Simulation summary

1. RbTl4Br2Cl3 (Immm): HSEsol volume 34.1 Å³/atom